Simulation summary

* CdGa2Se2Te2 [C2, No. 5]: r2SCANh computed Eg (direct) 2.066 eV
* Be2Br3I [Cm, No. 8]: rVV10 enthalpy of formation -1.14 eV per atom
* K3RbPd2O4 [Cm, No. 8]: PBEsol average high-frequency dielectric constant 4.414, zero-frequency electronic refractive index (directional average) 2.101
* SrHfNb2O8 [P-3m1, No. 164], fixed SrHfV2O8 cell: HSE06+BSE lowest direct exciton binding energy 1.080 eV, spectral position of the lowest-energy bright exciton 4.841 eV, refractive index n at 589 nm with electron-hole interaction 2.024